First-principles data

TiO2:Ga,Ta (rutile, 2 Ga_Ti + 2 Ta_Ti in 8 f.u.), lowest arrangement found, stress-free, space group Imm2, the ideal rutile cell's axes a ≤ b by LDA (remark: not checked against measurements; functionals disagree on whether it's polar; the cell is polar, so this may be a frozen ferroelectric's response; undoped rutile TiO2 comes out much too soft; includes local shifts around the defects) → ionic polarization P_ion (nominal charges) 4.8 μC/cm2